{"formula": "magnesium platinum silicide (Mg2PtSi)", "sg": "P6_3/mmc", "xc": "DFT-r2SCAN", "transition temperature Tc calculated with μ* set to 0.10 [K]": 0.00, "transition temperature Tc calculated with μ* set to 0.16 [K]": 0.00}